First-principles data

| Crystal | Space group | Method | Result |
|---|---|---|---|
| Pt2BaS3 | P41212, No. 92 | r²SCAN + SOC | valence spin splitting 5 meV; conduction spin splitting 5 meV; conduction spin splitting coefficient α 0.12 eV Å |
| (NH4)2C6O8N6 | C2/m, No. 12 | r²SCAN + SOC | valence spin splitting 0.00 meV; valence spin splitting coefficient α 0.00 eV Å; conduction spin splitting 0.00 meV; conduction spin splitting coefficient α 0.00 eV Å |
| C8H18N4O5 | C2 | r²SCAN + SOC | valence spin splitting 0.00 meV; conduction spin splitting 0.00 meV |
| CsTaCl6 | C2/c | r²SCAN + SOC | valence spin splitting 0.00 meV; valence spin splitting coefficient α 0.00 eV Å; conduction spin splitting 0.00 meV; conduction spin splitting coefficient α 0.00 eV Å |
| Hg3Te2Cl2 | I213 | r²SCAN + SOC | valence spin splitting 19 meV; valence spin splitting coefficient α 0.18 eV Å; conduction spin splitting 19 meV |
| GaBeF5 | C2/c, No. 15 | r²SCAN + SOC | valence spin splitting 0.00 meV; valence spin splitting coefficient α 0.00 eV Å; conduction spin splitting 0.00 meV; conduction spin splitting coefficient α 0.00 eV Å |
| AuSeO3 | P-1, No. 2 | r²SCAN + SOC | valence spin splitting 0.00 meV; valence spin splitting coefficient α 0.00 eV Å; conduction spin splitting 0.00 meV; conduction spin splitting coefficient α 0.00 eV Å |
| BeK2H4 | Pnma, No. 62 | r²SCAN + SOC | valence spin splitting 0.00 meV; valence spin splitting coefficient α 0.00 eV Å; conduction spin splitting 0.00 meV; conduction spin splitting coefficient α 0.00 eV Å |
| LiAuCl4 (lithium tetrachloroaurate) | C2/c, No. 15 | r²SCAN + SOC | valence spin splitting 0.00 meV; valence spin splitting coefficient α 0.00 eV Å; conduction spin splitting 0.00 meV; conduction spin splitting coefficient α 0.00 eV Å |
| KRhGeO4 | Imma | r²SCAN + SOC | valence spin splitting 0.00 meV; valence spin splitting coefficient α 0.00 eV Å; conduction spin splitting 0.00 meV; conduction spin splitting coefficient α 0.00 eV Å |
| AlNi2Ti2Sb | I-42d, No. 122 | r²SCAN + SOC | valence spin splitting 5 meV; conduction spin splitting 0.00 meV; conduction spin splitting coefficient α 0.10 eV Å |
| MgB9N | R-3m, No. 166 | r²SCAN + SOC | valence spin splitting 0.00 meV; valence spin splitting coefficient α 0.00 eV Å; conduction spin splitting 0.00 meV; conduction spin splitting coefficient α 0.00 eV Å |
| C6H5Cu2N5 | P21/c | r²SCAN + SOC | valence spin splitting 0.00 meV; valence spin splitting coefficient α 0.00 eV Å; conduction spin splitting 0.00 meV; conduction spin splitting coefficient α 0.00 eV Å |
| Ag3As11 | Cm, No. 8 | r²SCAN + SOC | valence spin splitting 11 meV; valence spin splitting coefficient α 0.20 eV Å; conduction spin splitting 0.00 meV; conduction spin splitting coefficient α 0.12 eV Å |
| KBi(C2O4)2·5H2O | Fdd2, No. 43 | r²SCAN + SOC | valence spin splitting 0.00 meV; conduction spin splitting 1 meV |
| C10H10F2N6O6 | P21/c | r²SCAN + SOC | valence spin splitting 0.00 meV; valence spin splitting coefficient α 0.00 eV Å; conduction spin splitting 0.00 meV; conduction spin splitting coefficient α 0.00 eV Å |